DFT-PBEsol predicts that SrCaPBr (space group P4/mmm) has a unit-cell edge length a of 4.276 Å, a c of 5.962 Å, a density ρ of 3.634 g/cm3, an average nearest-neighbor distance ⟨dNN⟩ of 2.981 Å and an average distance between P and its 6 nearest neighbours of 3.010 Å.
vdW-DF-C09 predicts that the (10-10) surface of Ta2VC3 (space group P-3m1) (5.4 Å film) has an electronic DOS in a window of about ±0.2 eV centered on the Fermi energy of 0.395 states/eV per atom.